DFT-PBEsol gives BaCu4Se3 [Cmcm] a V/N of 19.2 A^3/atom.